Simulation summary

| Compound | Space group | Functional | Remark | Result |
|---|---|---|---|---|
| Cu4 Mn5 Ni1 | P3m1 | GGA-PBEsol | not the ground state | enthalpy of formation 0.14 eV per atom |
| Ga1 Mg2 O8 Ti3 | R-3m | SevenNet-0 (machine-learned potential) | without LO-TO splitting | highest optical phonon frequency at Γ 601 cm^-1 |